DFT results

DFT-HSE06 predicts that a Pt_{Cd} center in cadmium telluride (CdTe) (chemical potentials referenced to the elemental phases) (remark: a hybrid suits this metal reservoir poorly; not checked against measurements) has a formation energy with Fermi level in mid gap of 2.03 eV, a most stable charge with Fermi level in mid gap of 0.00 e, a formation energy with Fermi level at valence band top (charge +1) of 1.90 eV, a formation energy with Fermi level at valence band top (charge 0) of 2.03 eV and a formation energy with Fermi level at valence band top (charge -1) of 3.02 eV.
LAK predicts that RuLuB2 in Pnma (geometry optimized at the r²SCAN level, axis convention b < a < c) has a ballistic conductance per area (across the (001) plane) of 0.332 ×10¹⁵ S/m², a ballistic conductance per area (across the (100) plane) of 0.315 ×10¹⁵ S/m², a ballistic conductance per area (across the (010) plane) of 0.357 ×10¹⁵ S/m², a ballistic conductance per area (across the (110) plane) of 0.335 ×10¹⁵ S/m², a ballistic conductance per area (across the (101) plane) of 0.320 ×10¹⁵ S/m² and a ballistic conductance per area (across the (011) plane) of 0.351 ×10¹⁵ S/m².
rev-vdW-DF2 gives *CHCHCCH + *O → *CHCHCC + *OH on Ru(10-15) a C-H distance in the transition state (breaking bond) of 1.42 Å, a H-O distance in the transition state (forming bond) of 1.22 Å, a magnitude of the transition state's imaginary frequency (rigid slab) of 1440 cm-1, a net Bader charge on the adsorbate in the transition state of -1.50 e and a zero-point correction to the forward barrier of -0.12 eV.
DD-PBE0 on HSE06 geometries predicts that N_{O}-H_{i} in bixbyite indium oxide (charge +1, spin 1/2, about C1 symmetry, nucleus: In with 4 O at 2.07 to 2.23 Å and 1 N at 2.15 Å, 2.15 Å from the atom with the most spin) (remark: this charge is never the stable one) has a quadrupole coupling eQVzz/h of ¹¹⁵In of 156 MHz and a net spin on the atom (in its Voronoi cell) of -0.007 electrons.
ωB97M-V/SMD//B3LYP-D4 gives the aqueous oxidation of the Ge-H bond of GeH(GeH3)2-H (a cluster model of germanium) by H2O2 with F⁻ (+3 explicit H2O, [preassociated etchant] = 1 M, one-step oxidation) (remark: this method missed its lab check; B3LYP-D4 and ωB97M-V disagree, so the saddle may be misplaced; probably too high, as this functional overestimates saddles with a long O-O bond; ωB97M-V's barriers for Ge and SiGe are far above those from measured etch rates) a Gibbs energy barrier at 25 °C (largest rise from the reactants or any minimum reached first) of 161.1 kJ/mol and a log10 of the Eyring rate per bond in s⁻¹ (25 °C, 1 mol/L of preassociated etchant) of -15.4.
PBE0-D3(BJ)//ωB97X-D3(BJ) gives gaseous TaS⁺ (triplet, cation of: tantalum monosulfide) (remark: the singlet is spin-contaminated, so the true gap is probably about twice this; a ground state's spin is unsure) an electronic energy of the singlet relative to the triplet of 0.14 eV.
HSE06 + Boltzmann transport with a constant mean free path predicts that PdLi2 in P6/mmm (structure optimized with r2SCAN) (remark: the same calculation in r2SCAN missed its lab check; the lattice has imaginary phonons at 295 K in one or more functionals; so anisotropic that a polycrystal's value can lie far from the mean) has an ordinary weak-field Hall coefficient at 295 K (negative if electron-like) (field along a) of -1.62 ×10⁻¹⁰ m³/C, an ordinary weak-field Hall coefficient at 295 K (negative if electron-like) (field along c) of -3.04 ×10⁻¹⁰ m³/C and an ordinary weak-field Hall coefficient at 295 K (negative if electron-like) (averaged over directions) of -2.10 ×10⁻¹⁰ m³/C.
r2SCAN + spin-orbit coupling gives Rh6CaAs4 in P-6m2 (structure optimized with r2SCAN) a product ρλ of resistivity and mean free path (constant mean free path, along a) of 19.2 ×10⁻¹⁶ Ω m², a product ρλ of resistivity and mean free path (constant mean free path, along c) of 20.0 ×10⁻¹⁶ Ω m² and a product ρλ of resistivity and mean free path (constant mean free path, from the conductivity's mean over directions) of 19.5 ×10⁻¹⁶ Ω m².
transition-state theory on r2SCAN+rVV10 (no better than guessing on published processes) predicts that the initial uptake of (1,3-cyclohexadiene)(p-cymene)ruthenium after the inhibitor bis(dimethylamino)dimethylsilane (100 Pa; a layer with a one-molecule gap in each cell wherever it stays) on bare Ru(0001) vs. a-SiO2 (4.1 OH/nm²) (under 10 Pa of precursor) (remark: this method missed its lab check on sticking probabilities; first steps on ideal surfaces, not a film's selectivity; one patch of a glass that a learned potential made; the limits are for a further step that takes 1 s or no time; the slab has a lower form; this approach missed its lab check on selectivity; uptake on Ru(0001) is rough; uptake on SiO2 is rough) has a lower limit of log10 of the uptake rate on Ru(0001) over that on SiO2 (150 °C) of 6.5, a lower limit of log10 of the uptake rate on Ru(0001) over that on SiO2 (250 °C) of 5.4, a lower limit of log10 of the uptake rate on Ru(0001) over that on SiO2 (350 °C) of 4.7, a upper limit of log10 of the uptake rate on Ru(0001) over that on SiO2 (150 °C) of 18.7, a upper limit of log10 of the uptake rate on Ru(0001) over that on SiO2 (250 °C) of 16.6 and a upper limit of log10 of the uptake rate on Ru(0001) over that on SiO2 (350 °C) of 16.2.
PBEsol ΔSCF on r2SCAN+rVV10 geometries predicts that an Al atom (bonded to 3 Br, and to O of the surface) of intact adsorbed AlBr3 on hydroxylated α-cristobalite SiO2(101) (single silanols, 4.9 OH/nm²) (surface coverage 0.61 nm⁻²) (remark: not checked against measurements) has a core-level Al 2p3/2 binding-energy shift (relative to Al bonded to 3 Br in gaseous AlBr3) of -1.36 eV.
rev-vdW-DF2 gives Al(CH3)Cl adsorbed on RhAl(110) exposing both Al and Rh atoms a shortest bond from adsorbate Al to surface Rh of 2.56 Å, a shortest bond from adsorbate Al to surface Al of 2.83 Å, a shortest bond from adsorbate Cl to surface Al of 2.50 Å, a Al-C bond length within the adsorbate of 1.96 Å, a C-H bond length within the adsorbate of 1.10 Å and a Al-Cl bond length within the adsorbate of 2.30 Å.
PBEsol ΔSCF on r2SCAN+rVV10 geometries predicts that a surface Zn atom (bonded to 4 O; 1.2 Å below the adsorbate-free surface's top heavy atom; one of 3 alike) beside reacted SiCl4 (split into Cl3Si (on O) and Cl (on Zn)) on hydroxylated wurtzite ZnO(0001), with 5.6 bridging OH per nm² (coverage 0.92 per nm²) (remark: its lab check passed, but had no case like this; the slab has an unscreened polarization field; the slab's own field lowers the top's lines by roughly 0.2 eV against the substrate's; other products may be lower) has a core-level Zn 2p3/2 binding-energy shift (relative to the substrate's own line) of 0.46 eV.
ωB97M-V//ωB97X-D3(BJ) gives the gas-phase dissociation PtCl⁻ → Pt⁻ + Cl (remark: not checked against measurements; unsure, as CCSD(T) disagrees; includes a large, rough spin-orbit shift) a dissociation energy at 0 K of 3.69 eV.
scalar-relativistic LDA predicts that an isolated system of one neutral phosphorus atom and one neutral lanthanum atom (lowest-energy state found, zero impact parameter, as a function of c.m. collision energy) (remark: not checked against measurements) has a distance of closest approach (at 1000 eV) of 0.571 Å and a distance of closest approach (at 3000 eV) of 0.3863 Å.
HSE06+rVV10 on r2SCAN+rVV10 geometries gives In adatom on a free-standing 1T-PtSe2 monolayer with a nearest-neighbour Se divacancy across the layer, one vacancy in the top and one in the bottom face (remark: the same calculation in r2SCAN+rVV10 missed its lab check; may not be converged) a binding energy (at its deepest site, against the free atom, positive if bound) of 3.67 eV, an energy relative to the free atom (at the transition state for passing through) of -2.71 eV, an energy relative to an adatom on the pristine sheet (at its deepest site) of -1.96 eV and an energy relative to an adatom on the pristine sheet (at the transition state for passing through) of -0.99 eV.
optB86b-vdW on r2SCAN geometries gives Ru impurity in cobalt disilicide (CoSi2) in Fm-3m (chemical potentials bounded by the elemental phases or spontaneous vacancy formation, competing compounds not considered) (remark: the same calculation in r2SCAN missed its lab check; this route is in doubt) an equilibrium activation energy of diffusion by Co vacancies, from its most stable site (Co-rich) of 5.38 eV and an equilibrium activation energy of diffusion by Co vacancies, from its most stable site (Si-rich) of 2.79 eV.
rev-vdW-DF2//r2SCAN+rVV10 predicts that the reaction O-H* + HfCl4 → O-HfCl3* + HCl at a full inhibitor layer of aniline (bound by aniline + OH* → C6H6N* + H2O; 4.2 per nm²), less one molecule per cell, on native copper oxide modeled as Cu2O(100) with 5.6 bridging OH nm⁻² (1.43 nm² of surface per supercell) (remark: not checked against measurements) has a transition-state energy (relative to the separated reactants) of -0.24 eV, an activation barrier (from the adsorbed state) of 0.72 eV, a shift of the transition-state energy by the inhibitor (inhibited less uninhibited surface, each at its best site) of 0.28 eV, a reaction energy (from the separated reactants to the adsorbed products) of -0.44 eV and a reaction energy (from the separated reactants to the separated products) of -0.35 eV.
rev-vdW-DF2 predicts that Cu5 adsorbed on single-layer 1T-PtSe2 (putative global minimum, unreacted with the surface) (remark: the same calculation in r2SCAN+rVV10 missed its lab check; the flat form isn't level) has a binding energy per atom against isolated adatoms (positive if bound) of 0.52 eV, an energy to detach one atom as an isolated adatom of 0.90 eV, an energy per atom relative to the bulk metal of 1.26 eV and a binding energy per atom against free atoms (positive if bound) of 2.34 eV.
scalar-relativistic MP2 predicts that an isolated system of one neutral boron atom and one neutral silver atom (lowest-lying state found, measured from the free-atom dissociation limit) (remark: not checked against measurements) has an interaction energy (0.9 Å apart) of 57.03 eV, an interaction energy (1 Å apart) of 33.73 eV, an interaction energy (1.1 Å apart) of 19.99 eV, an interaction energy (1.2 Å apart) of 11.56 eV, an interaction energy (1.3 Å apart) of 6.217 eV and an interaction energy (1.4 Å apart) of 2.776 eV.
PBE0-D3(BJ)/SMD//B3LYP-D4 predicts that the oxidation of the Si–Ge bond in the SiGe cluster model SiH2(GeH3)-GeH3 by ClO⁻ in water (explicit solvation by 3 extra waters, 1 molar etchant, oxidation in more than one elementary step) (remark: this method missed its lab check; ωB97M-V's barriers for Ge and SiGe are far above those from measured etch rates) has a Gibbs energy barrier at 25 °C (largest rise from the reactants or any minimum reached first) of 51.1 kJ/mol and a log10 of the Eyring rate per bond in s⁻¹ (25 °C, 1 mol/L of etchant) of 3.8.
DFT-r2SCAN gives O on P's site next to Zn on Ga's site in zinc-blende GaP in F-43m (charge 0, C3v symmetry, local vibrational mode: the 2nd highest of 2, in a phonon gap) (remark: its lab check passed, but had no case like this) a harmonic wavenumber of 278 cm-1, a harmonic wavenumber (64-site cell, one k-point) of 275 cm-1 and a harmonic wavenumber (¹⁸O in place of ¹⁶O at the defect's O) of 268 cm-1.
PBEsol ΔSCF on r2SCAN+rVV10 geometries predicts that a surface Zn atom (bonded to 4 O; 1.9 Å below the adsorbate-free surface's top heavy atom) beside reacted SiCl4 (split into Cl3Si (on O) and Cl (on Ga)) on amorphous InGaZnO4 surface with OH at an areal density of 6.9 nm⁻² (surface coverage 0.86 nm⁻²) (remark: its lab check passed, but had no case like this; one small patch, and a learned potential made the glass; the surface is metastable, as it has a lower form; its calibration, in a metal, may not carry over; other products may be lower) has a core-level Zn 2p3/2 binding energy (from the vacuum level of the adsorbate-free surface, calibrated to one measured line) of 1026.01 eV.
DFT-r2SCAN gives a Pd_{i} center in monoclinic zirconia in P2_1/c a Bader charge of the Pd atom (defect charge +4) of 1.34 e, a Bader charge of the Pd atom (defect charge +3) of 1.06 e, a Bader charge of the Pd atom (defect charge +2) of 0.78 e and a Bader charge of the Pd atom (defect charge 0) of 0.08 e.
optB88-vdW//r2SCAN+rVV10 predicts that Mo(C6H6)2 adsorbed on a full inhibitor layer of acetic acid (bound by AcOH + NH2* → C2H3O2* + NH3; 4.3 per nm²), less one molecule per cell, on a-Si3N4 with 4.3 NH2/nm² and 4.3 NH/nm² (1.16 nm² of surface per supercell) (remark: not checked against measurements; a structure isn't fully relaxed; one patch of a glass that a learned potential made; the slab has a lower form) has a molecular adsorption energy (negative if bound) of -1.03 eV.